Computed values

Hf1 Mn1 O8 Sb2 (space group Cmmm, #65) by r2SCAN+U -> shear modulus 92.6 GPa, modulus of elasticity 239 GPa, Poisson's ratio 0.29, density 6.94 g/cm^3, bulk modulus (K) 185 GPa, A^U 1.7
Ti2TaO6 (space group C2/m) by r2SCAN+U -> splitting between the top valence band and the next same-spin band 2.41 eV
Pt3 Si1 (space group I4/mcm, #140) by r2SCAN -> interband imaginary permittivity ε″ at 0.5 eV 61, interband imaginary permittivity ε″ at 0.75 eV 44, interband imaginary permittivity ε″ at 1 eV 33, interband imaginary permittivity ε″ at 1.25 eV 32, interband imaginary permittivity ε″ at 1.5 eV 29, interband imaginary permittivity ε″ at 2 eV 26
F2 Na1 O2 Sb1 (space group P21/c, #14), 121Sb Mössbauer effect by r2SCAN -> Sb Mössbauer shift δ (w.r.t. InSb) 8.89 mm/s, Sb Mössbauer quadrupole coupling constant e²qQ 3.83 mm/s, zz component of the Sb electric-field-gradient tensor in its principal axis system -8.73 ×10²¹ V/m², EFG asymmetry parameter η at the Sb site 0.68
Al1 Cu1 La2 Se5 (space group Cmc21, #36) by r2SCAN shifted to the HSE06 gap -> RI at 589 nm (along a) 3.20, refractive index along the b axis at 589 nm 3.17, refractive index nc at 589 nm 3.38
Al4 Au3 Pu2 Si2 (space group Cmmm, #65) by r2SCAN -> atomic volume 19.4 Å³/atom
Co1 Pd1 Te4 (space group C2/m, #12) by r2SCAN+rVV10 -> shear modulus 27.6 GPa, modulus of elasticity 71.1 GPa, Poisson's ratio 0.29, density 7.94 g/cm^3, bulk modulus (K) 50.3 GPa, A^U 1.4
Co2 Ge2 U1 (space group C2/m, #12) by r2SCAN -> magnetic moment 0.00 μB/atom
Cu1 Pt6 Sn1 (space group P4/mmm, #123) by r2SCAN -> average Bader volume of Pt 16.6 Å³, average Bader volume of Cu 10.1 Å³, average Bader volume of Sn 13.2 Å³
Co1 Mn1 O12 P4 (space group C2/c, #15) by r2SCAN+U -> average Bader volume of Co 9.1 Å³, average Bader volume of Mn 10.0 Å³, average Bader volume of P 2.8 Å³, average Bader volume of O 15.7 Å³
Nb1 Pt2 Ti5 (space group P-4m2, #115) by r2SCAN -> small-sphere absorption in water over the 400–700 nm range 16 μm²/μm³, small-sphere absorption in water over the 700–1350 nm range 2.9 μm²/μm³
B1 Ga2 Ir3 (space group Pmm2, #25) by r2SCAN -> ρλ along the worst axis 18.9 ×10⁻¹⁶ Ω m²